Task: estimate the r²SCAN+rVV10 on rescaled rev-vdW-DF2 geometries result for N-terminated ε-TaN(101̄1) with one Ta atom 3.7 Å below the surface replaced by Hf (remark: the same calculation in rev-vdW-DF2 missed its lab check on pure metals).
Answer: substitution energy (Hf taken from solid Hf, Ta returned to solid Ta) -1.36 eV

Q: What does optB88-vdW on rev-vdW-DF2 geometries give for an ordered monolayer of the phosphonic acid C10H6F17O3P (R-PO(OH)2 → RPO3H* + ½ H2, R = 1H,1H,2H,2H-perfluorodecyl) on unmodified titanium (0001) (3.37 molecules per nm², 1 per cell) (remark: not checked against measurements; r2SCAN+rVV10's magnetism here may be an artefact; a packing with broken molecules is lower, so the layer may not last; without spin, though the layer may be magnetic)?
A: The reaction energy per molecule (from the uncoated surface and the gas, negative if favourable) is -5.26 eV.